Calculated properties

LDA run on AgSn₂ [Fm3̄m] finished: mean atomic volume = 24.1 Å³ per atom
revTPSS run on Ta₄NiCo [I422], uniaxial [001] strain of +1% finished: calculated energy gap = 0.00 eV
HSE run on LuNbS₄ [P2/c] finished: calculated minimum direct band gap = 1.554 eV
optB88-vdW run on SrCaMgP₂ [Cmc2₁] finished: ΔH_f = -1.26 eV/atom
HISS+SOC run on Ag₂UO₄ [I4/mmm] finished: lowest zone-centre optic mode frequency (negative when imaginary) = 43.59 cm^-1
r²SCAN run on Ta₃Sn [Pm3̄n], uniaxial [111] strain of -1% (remark: doubtful: the k-mesh, or the interpolation on it, may be too coarse) finished: mean transverse normal strain = 0.512 %
LDA run on InSnS₃ [P3̄1m] finished: ΔH_f = -0.45 eV/atom
GGA-PBEsol run on GaBiTe₂ [R3̄m] finished: mean atomic volume = 29.6 Å³ per atom